Simulation summary

N on O's site in amorphous Ga-Zn oxide (Ga:Zn = 2:1), at an O site originally bonded to Ga at 1.80 Å, Ga at 1.84 Å, Zn at 2.13 Å, Fermi level at the conduction band minimum, against ½N2 and ½O2
functional: HSE06 (relaxed in HSE06)
remark: a learned potential made the glass; not checked against measurements, and a related check on crystals missed; one site in one model; includes a lasting rearrangement of the glass
formation energy (charge 0): 4.36 eV

CHCCHCHCO/Pt(111) adsorption system
functional: r2SCAN+rVV10//rev-vdW-DF2
remark: the same calculation in rev-vdW-DF2 missed its lab check
formation energy (against CH4(g), H2O(g) and H2(g)): 5.97 eV

H interstitial near the nitrided SiO2–4H-SiC(11-20) interface, 4.9 Å into the amorphous SiO2 from interface 2, bonded to 1 O at charge +1, bonded to 1 Si at charge -1, Fermi level at the VBM of 4H-SiC, against H2 molecules
functional: HISS
remark: one site in one model; its depth differs with its charge; not checked against measurements
formation energy (charge -1): 4.38 eV

O interstitial in amorphous Ga-Zn-O (Ga:Zn = 5:1), site adopting a peroxide structure at charge 0, where one O sits 2.00 Å from Ga and 2.32 Å from Zn, and the other 1.89 and 1.93 Å from two Ga, electron chemical potential at the CBM, energies relative to ½O2
functional: HSE06 (relaxed in HSE06)
remark: a learned potential made the glass; not checked against measurements, and a related check on crystals missed; one site in one model
formation energy (charge -1): -0.54 eV
formation energy (charge -2): -2.60 eV

HCOO on ruthenium(10-15) with a chd precoverage of 1.2 per nm², 1.69 nm² cell, chd: 1,3-cyclohexadiene
functional: r2SCAN+rVV10//rev-vdW-DF2
remark: the same calculation in rev-vdW-DF2 missed its lab check on clean surfaces
formation energy (against H2O(g), CH4(g) and H2(g)): 0.30 eV

interstitial hydrogen close to the interface between SiO2 and GaN(1-100), 0.1 Å into the amorphous SiO2 from interface 1, bonded to 1 N at charge +1, bonded to 1 N at charge -1, Fermi level at the VBM of GaN, against H2 molecules
functional: HISS
remark: one site in one model; the H stays a proton, with its electrons on the stack's own atoms; not checked against measurements
formation energy (charge 0): 0.98 eV
formation energy (charge -1): 4.47 eV

incoming H atom adsorbed on Ir(111) with 7.8 Cl per nm² already on the surface, slab cell with a surface area of 1.03 nm²
functional: optB88-vdW//rev-vdW-DF2
remark: the same calculation in rev-vdW-DF2 missed its lab check on clean surfaces; the search may have missed a lower arrangement of the layer
formation energy (against H2(g)): -0.16 eV
change in adsorption energy from the clean surface (positive if weaker): 0.31 eV

oxygen interstitial (O_i) in a-In-Ga-Zn-O with In:Ga:Zn = 1:1:4, site adopting a peroxide structure at charge 0, where one O sits 2.00 Å from Zn and 2.20 Å from In, and the other 1.97 and 1.99 Å from two Zn, electron chemical potential at the CBM, energies relative to ½O2
functional: r2SCAN meta-GGA
remark: a learned potential made the glass; not checked against measurements, and a related check on crystals missed; a single hole may be bound too weakly; one site in one model; includes a lasting rearrangement of the glass; a lower form of another sort isn't counted
formation energy (charge -1): -0.13 eV

Zr(cyclo[CCHCHCHCH]) adsorbed on Al-terminated D023-ZrAl3(110)
functional: r2SCAN+rVV10//rev-vdW-DF2
remark: the same calculation in rev-vdW-DF2 missed its lab check
formation energy (against Zr(s), CH4(g) and H2(g)): 4.87 eV

CO-precovered (3.0 nm⁻²), Si-terminated Mo3Si(110) with adsorbed SiH3SiH2, slab cell with a surface area of 1.35 nm²
functional: RPBE//rev-vdW-DF2
remark: the same calculation in rev-vdW-DF2 missed its lab check on clean surfaces; an adsorbate has partly split
formation energy (against SiH4(g) and H2(g)): -1.00 eV
change in adsorption energy from the clean surface (positive if weaker): 0.08 eV

AlH(CH3) adsorbed on Al-terminated RuAl(100) precovered with 2.5 (EtCp) per nm², slab cell with a surface area of 1.61 nm²
functional: r2SCAN+rVV10//rev-vdW-DF2
remark: the same calculation in rev-vdW-DF2 missed its lab check on clean surfaces; the layer rearranges into a higher form than its reference, and a lower one may exist; the search may have missed a lower arrangement of the layer
formation energy (against Al(s) and CH4(g)): 0.37 eV

interstitial O near the a-Al2O3/a-In3GaZn2O8 interface, 2.4 Å into the amorphous In3GaZn2O8 from interface 1, bonded to 2 Ga + 1 O at charge +2, bonded to 2 Ga + 1 Zn at charge -2, Fermi level at the VBM of amorphous In3GaZn2O8, against O2 molecules
functional: r2SCAN meta-GGA
remark: one site in one model; its depth differs with its charge; not checked against measurements
formation energy (charge -1): 2.15 eV